First-principles data

Task: estimate the r2SCAN on HSE06 geometries result for the La_Hf defect in ordered Hf₀.₅Zr₀.₅O₂ (Pc) (polar orthorhombic phase, Hf and Zr in alternate (001) planes, charge 0, spin 1/2, about C1 symmetry, nucleus: O with 1 Hf at 2.02 Å, 1 Zr at 2.15 Å, 1 O at 2.28 Å and 1 La at 2.51 Å, 2.28 Å from the atom with the most spin) (remark: a lower, rearranged state exists; the defect's images may have set the spin's place; in a test radical the isotropic part was over 25% off the all-electron value).
Answer: isotropic hyperfine interaction with the oxygen-17 nucleus -63.0 MHz and anisotropic ¹⁷O hyperfine coupling constant b (A∥ = a + 2b) -61.1 MHz

Task: estimate the HSE06 hybrid DFT result for the V_O defect in monoclinic HfO₂ (P2₁/c) (charge -1, spin 1/2, on the O site with 4 Hf at a mean 2.20 Å, about C1 symmetry, nucleus: O with 4 Hf at 2.12 to 2.24 Å, 3.91 Å from the atom with the most spin).
Answer: isotropic hyperfine interaction with the oxygen-17 nucleus -4.35 MHz, anisotropic ¹⁷O hyperfine coupling constant b (A∥ = a + 2b) -4.00 MHz, electric quadrupole interaction constant eQV_zz/h of O-17 -1.46 MHz, EFG asymmetry parameter η 0.11, integrated spin magnetization in the atom's Voronoi volume 0.056 electrons and integrated s spin density inside the atomic PAW sphere 0.001 electrons

Q: What does r2SCAN on HSE06 geometries give for N_O-N_O in β-Ga₂O₃ (charge -1, spin 1/2, on the O site with 3 Ga at a mean 1.87 Å and the O site with 3 Ga at a mean 1.87 Å, about C2h symmetry, nucleus: O with 3 Ga at 1.83 to 1.97 Å, 2.95 Å from the atom with the most spin, mean of 4 alike) (remark: this charge is never the stable one; in a test radical the isotropic part was over 25% off the all-electron value)?
A: The isotropic hyperfine interaction with the oxygen-17 nucleus is -1.25 MHz and the anisotropic ¹⁷O hyperfine coupling constant b (A∥ = a + 2b) is -1.13 MHz.

Q: What does DD-PBE0 on HSE06 geometries give for B on Si's site in alpha-quartz SiO2 (P3221) (charge +1, spin 1, about C2 symmetry, nucleus: O with 2 Si at 1.59 to 1.63 Å, 2.61 Å from the atom with the most spin, mean of 2 alike) (remark: a lower, rearranged state exists; HSE06, which gave the structure, may spread the hole too far)?
A: The isotropic hyperfine interaction with the oxygen-17 nucleus is -2.87 MHz, the anisotropic ¹⁷O hyperfine coupling constant b (A∥ = a + 2b) is -3.60 MHz, the electric quadrupole interaction constant eQV_zz/h of O-17 is -5.74 MHz and the integrated spin magnetization in the atom's Voronoi volume is 0.036 electrons.